PBEsol gives Mg at the Σ9 symmetric tilt grain boundary with [1-10] tilt axis and (221) habit plane in fcc Rh (solute coverage of one atom per 0.87 nm²) (remark: the same calculation in r2SCAN missed its lab check) a min E_seg vs. substitutional solute in bulk Rh (E_seg < 0: segregation favored) of -0.17 eV.
r²SCAN predicts that Zr at the Rh(111)/TiN(111) coincidence interface with N-terminated TiN (substitutional at the most loosely packed Rh site, 1.00 nm² per solute, 16:13 supercell matching, rotation 13.9°, in-plane strain in TiN of -0.4% and -0.4%) (remark: not checked against measurements; an idealized interface, with no sites tried inside the TiN) has an impurity segregation energy with respect to the substitutional position in bulk Rh (negative = attractive) of -0.09 eV.